Q: What does r²SCAN ΔSCF on r²SCAN+rVV10 geometries give for a C atom (in a molecule with no bond to the surface; bonded to H and 2 N; C-N 1.32 to 1.36 Å) of intact adsorbed 1,2,4-triazole on amorphous SiO₂ bearing 4.1 silicon-bound CH₃ groups per square nanometer (coverage 0.69 per nm²) (remark: not checked against measurements; one small patch, and a learned potential made the glass)?
A: The core-level C 1s binding-energy shift (relative to C bonded to H and 2 N in gaseous triazole, 1.32 and 1.36 Å from its heavy neighbours) is -1.63 eV, the initial-state part of the C 1s shift (relative to C bonded to H and 2 N in gaseous triazole, 1.32 and 1.36 Å from its heavy neighbours) is -0.47 eV and the final-state (screening) part of the C 1s shift (relative to C bonded to H and 2 N in gaseous triazole, 1.32 and 1.36 Å from its heavy neighbours) is -1.16 eV.

Task: estimate the PBEsol ΔSCF on HSE06 geometries result for a C atom (bonded to 4 Si at 1.86 to 1.91 Å; 2.2 Å from the defect's centre; 3.8 Å into the 4H-SiC from the interface at the Si face (0001) of 4H-SiC) at interstitial H (charge -1; 2.5 Å into the 4H-SiC from the interface at the Si face (0001) of 4H-SiC) in a stack of SiO2 on the polar faces of 4H-SiC (remark: atoms' shifts narrowly missed their lab check; one small model of the interface).
Answer: ΔBE (C 1s, same atom, with defect minus without) -0.68 eV, initial-state component of the C 1s CLS vs. the same atom in the defect-free cell -0.69 eV and core-hole screening contribution to the C 1s shift with respect to the same atom in the absence of the defect 0.01 eV